Simulation summary

When the PbSn<sub>2</sub>SSe<sub>2</sub> (110) surface in I4/mmm (5.9 Å thick film) is calculated with DFT (r2SCAN) (remark: doubtful: it includes the strain energy of another functional's geometry), the surface energy is 0.10 J/m2.